With r2SCAN, we obtain for LiMgPtCu (F-43m) a ΔHf of -0.42 eV per atom.
With r2SCAN, we obtain for orthorhombic KPdSb (Cmcm) a ΔHf of -0.57 eV per atom.
Calculations on hexagonal lanthanum polonide (P-6m2) with r2SCAN+rVV10 yield a ΔHf of -1.45 eV per atom.
Calculations on monoclinic WMn2P12 (C2/c) with r2SCAN yield a ΔHf of -0.32 eV per atom.
Calculations on ThHf3O8 (P1) with r2SCAN yield a ΔHf of -3.83 eV per atom.
With r2SCAN, we obtain for trigonal MgCu2Al (P3m1) a ΔHf of -0.22 eV per atom.
Calculations on NaSnSe2 (R-3m) with r2SCAN+rVV10 yield a ΔHf of -0.79 eV per atom.
Calculations on Pd3CuH2 (R-3m) with r2SCAN yield a ΔHf of -0.06 eV per atom.
Calculations on Bi2HgSnF5 (P-1) with r2SCAN yield a ΔHf of -1.87 eV per atom.
Calculations on AgO (P42/mmc) with r2SCAN yield a ΔHf of -0.15 eV per atom. Experiment gives AgO (P21/c) a formation enthalpy of -3 kcal/mol (298 K).
Calculations on monoclinic Ba2GaGeN (P21/m) with r2SCAN+rVV10 yield a ΔHf of -0.79 eV per atom.
With r2SCAN, we obtain for Y2MgGe2 (P4/mbm) a ΔHf of -0.88 eV per atom.
Calculations on V3BC2 (P-3m1) with r2SCAN yield a ΔHf of -0.60 eV per atom.
With r2SCAN, we obtain for tetragonal CaPt2Ga2 (I4/mmm) a ΔHf of -0.90 eV per atom.
With r2SCAN, we obtain for orthorhombic PaVB2 (Pnma) a ΔHf of -0.49 eV per atom.
Calculations on orthorhombic AgZn5 (Cmmm) with r2SCAN yield a ΔHf of 0.01 eV per atom.
With r2SCAN, we obtain for MgIn2 (Pnma) a ΔHf of -0.08 eV per atom.
Calculations on tetragonal barium iron niobate (P4/mmm) with r2SCAN yield a ΔHf of -2.83 eV per atom.
With r2SCAN+rVV10, we obtain for tetragonal Na5Ba2O (I-4m2) a ΔHf of -0.67 eV per atom.
With r2SCAN, we obtain for trigonal ZrSn2S6 (P-31m) a ΔHf of -0.85 eV per atom.
Calculations on trigonal AlSiCN (P3m1) with r2SCAN yield a ΔHf of -0.93 eV per atom.
Calculations on rhombohedral Ti2CO (R-3m) with r2SCAN+rVV10 yield a ΔHf of -1.90 eV per atom.
With r2SCAN, we obtain for cubic LiYAu4 (F-43m) a ΔHf of -0.54 eV per atom.
With r2SCAN, we obtain for monoclinic LaZrF7 (P21) a ΔHf of -4.22 eV per atom.
With r2SCAN, we obtain for cubic YZnIn6P8 (F-43m) a ΔHf of -0.39 eV per atom.
Calculations on half-Heusler TaFeSb (F-43m) with r2SCAN yield a ΔHf of -0.19 eV per atom.
Calculations on cubic Mg3HfPd4 (Im-3m) with PBEsol yield a ΔHf of -0.66 eV per atom.
Calculations on rhombohedral thallium hexafluoroarsenate (R-3) with r2SCAN+rVV10 yield a ΔHf of -2.37 eV per atom.
Calculations on trigonal LaThPd2P2 (P-3m1) with r2SCAN yield a ΔHf of -1.38 eV per atom.
With HSE06, we obtain for orthorhombic niobium pentoxide (Pbam) a ΔHf of -2.70 eV per atom. Experimentally, Nb2O5 (phase not stated) has a formation enthalpy of -463.2 kcal/mol, or -2.869 eV/atom (298 K).
Calculations on orthorhombic ZrCoP (Pnma) with r2SCAN yield a ΔHf of -1.14 eV per atom.
Calculations on trigonal K9Se (P-3m1) with r2SCAN yield a ΔHf of -0.33 eV per atom.